DFT results

1. an O dangling bond (backed by two Hf) with Cl in place of the O near the interface of amorphous HfO2 on monolayer MoS2, 1.2 Å into the amorphous HfO2 from interface 1: HISS (remark: one site in one model; shallow levels aren't counted) thermodynamically stable charge state over the entire 1L-MoS2 band gap 0.00 e